compound  space group  case  functional  magnetization M [Bohr magnetons per atom]
PbAg2IrF8  P2/m  -  hybrid DFT (HSE06)  0.08
EuPtAl2  Cmcm  -  hybrid DFT (HSE06)  1.80
Fe2PdNi5  Pbam  under biaxial strain of +1% in the (001) plane, other dimensions fixed  N12  1.12
RuNiSi  P4/nmm  -  AM05+SOC  0.23